DFT results

## LiKSiF6 (space group F-43m)
r2SCAN+rVV10 results
net magnetization: 0.00 μB/atom

## Li3BP2O8 (space group P-1)
r2SCAN results
crystal density: 2.64 g/cc
formation energy ΔE_cp relative to the most competing phases: 12 meV atom⁻¹
energy of cohesion: 5.42 eV atom⁻¹
measured: density = 2.637 g/cm³ (triclinic, X-ray density)

## RhGaAl2 (space group P42/mnm)
r2SCAN results
crystal density: 5.54 g/cc
energy of cohesion: 4.43 eV atom⁻¹
DOS at E_F: 0.167 per eV per atom

## LiGeSbTe3 (space group R3m)
HSE06 results
calculated direct gap E_g^dir: 1.32 eV

## ordered PbTe0.75Se0.25 (space group Pm-3m)
r2SCAN+rVV10 results
net magnetization: 0.00 μB/atom

## DyPd2In (space group Fm-3m), wavelength: 633, thickness: 10
PBEsol, from the optical spectrum results
conduction-electron plasma energy: 5.79 eV

## CdRhSb (space group F-43m)
PBEsol results
formation enthalpy: -0.23 eV atom⁻¹

## SrCa2MgSn2 (space group Pmm2)
r2SCAN results
volume per atom: 31.7 A^3/atom

## L21 TiRu2Ge, wavelength: 633, thickness: 10
PBE results
total solar absorptance of a smooth, flat surface: 44 %
visible light transmission (VLT) at 10 nm film thickness: 11 %
bandwidth of hyperbolic dispersion: 0.00 eV
reflectance difference between polarizations at 633 nm: 0 points
spectrally averaged (400–700 nm) volume-normalised absorption of a small nanosphere in water: 5.0 μm² per μm³
spectrally averaged (700–1350 nm) volume-normalised absorption of a small nanosphere in water: 1.1 μm² per μm³

## CsGeSe3 (space group C2/c)
r2SCAN+rVV10 results
crystal density: 4.37 g/cc
formation energy ΔE_cp relative to the most competing phases: 66 meV atom⁻¹
energy of cohesion: 3.29 eV atom⁻¹
measured: CsGeSe3 (orthorhombic): density = 4.319 g/cm³ (single crystal, calculated from X-ray cell)

## Li3GaAl2O6 (space group P43212)
r2SCAN results
net magnetization: 0.00 μB/atom

## Li2Pt2CuZn (space group P-6m2)
PBEsol results
volume per atom: 13.1 A^3/atom

## SnNaBr3 (space group Cc)
r2SCAN+rVV10 results
net magnetization: 0.00 μB/atom

## InCu2Y (space group P6_3/mmc)
r2SCAN results
crystal density: 7.40 g/cc
formation energy ΔE_cp relative to the most competing phases: 40 meV atom⁻¹
energy of cohesion: 3.94 eV atom⁻¹
DOS at E_F: 0.58 per eV per atom

## Si12O23 (space group P1)
r2SCAN results
crystal density: 2.29 g/cc
formation energy ΔE_cp relative to the most competing phases: 37 meV atom⁻¹
energy of cohesion: 6.41 eV atom⁻¹

## Sr2HgSn (space group Cmcm)
r2SCAN+rVV10 results
calculated E_gap: 0.00 eV

## ZnRh2Hf (space group Fm-3m)
r2SCAN results
total solar absorptance of a smooth, flat surface: 44 %
−ε′/ε″ (633 nm): 0.42
spectral reflectance at 633 nm: 60 %
visible light transmission (VLT) at 10 nm film thickness: 41 %
reflectance difference between polarizations at 633 nm: 0 points
second-highest principal plasma energy divided by the highest: 1

## r-BS (space group R-3m)
r2SCAN+rVV10 results
volume per atom: 13.7 A^3/atom

## CsCd(NO2)3 (space group R3)
r2SCAN results
net magnetization: 0.00 μB/atom

## CdP4 (space group P2_1/c)
r2SCAN+rVV10 with independent particles and HSE06's gap, where absorption reaches 1 per μm results
remark: by direct transitions alone, 0.27 eV above the indirect gap
photon energy at which the absorption coefficient reaches 1 μm⁻¹: 1.22 eV

## WSnO4 (space group Pmmn)
DD-r2SCANH with spin-orbit coupling results
DD-r2SCANH minimum direct gap minus fundamental gap: 0.61 eV

## BiSbO2I2 (space group Cm)
r2SCAN results
crystal density: 6.53 g/cc
formation energy ΔE_cp relative to the most competing phases: 51 meV atom⁻¹
energy of cohesion: 3.15 eV atom⁻¹

## Hf2CaN3 (space group P6_3/mmc), wavelength: 633, thickness: 10
PBEsol results
yellowness (b*): -18
C* (CIE L*C*h): 18
total solar absorptance of a smooth, flat surface: 59 %
visible light transmission (VLT) at 10 nm film thickness: 75 %
bandwidth of hyperbolic dispersion: 0.00 eV
reflectance difference between polarizations at 633 nm: 14 points

## Ga2Sb2Te5 (space group R3m)
HSE06 results
calculated E_gap: 0.62 eV

## Na6As2S7 (space group R3)
r2SCAN results
static dielectric constant ε_0: 9.4

## LiAuS (space group Fddd)
HSE06 results
calculated direct gap E_g^dir: 2.22 eV

## Sr2BaSiO5 (space group I4/mcm)
r2SCAN results
crystal density: 5.22 g/cc
formation energy ΔE_cp relative to the most competing phases: 5 meV atom⁻¹
energy of cohesion: 5.94 eV atom⁻¹

## TiO2-II (space group Pbcn)
r2SCAN, of the electrons alone, at long wavelengths results
double refraction: 0.242
refraction index: 2.590
measured: TiO2 (phase not stated): refractive index = 2.9 (at 488 nm, 298 K); TiO2 (rutile, P42/mnm): size of the birefringence = 0.287 (visible)

## TlKTe3 (space group Cc), gap: own, wavelength: 2000, thickness: 500
r2SCAN+rVV10 with independent particles and r2SCAN+rVV10's gap, where absorption reaches 1 per μm results
remark: by direct transitions alone, 0.29 eV above the indirect gap
photon energy at which the absorption coefficient reaches 1 μm⁻¹: 1.47 eV

## KPdH2 (space group P4/mmm)
r2SCAN results
formation enthalpy: -0.27 eV atom⁻¹

## PdK3C2 (space group P-31m)
r2SCAN results
formation enthalpy: -0.01 eV atom⁻¹

## Li2NiSn2 (space group I41/amd)
r2SCAN results
net magnetization: 0.00 μB/atom